At the r2SCAN + Landauer transport level, grain-boundary S in bcc Mo (Σ5 (001) twist) (at interstitial sites, 1.01 atoms nm⁻² of solute) (remark: this method missed its lab check on pure metals' clean boundaries; may not be converged) shows a solute-induced increase in specific grain boundary resistance of 0.070 fΩ m², a resistance-area product of 1.19 fΩ m², an electron reflection coefficient R (mean) of 59.5 % and a conductance per area from the Landauer formula of 0.5007 ×10¹⁵ S/m².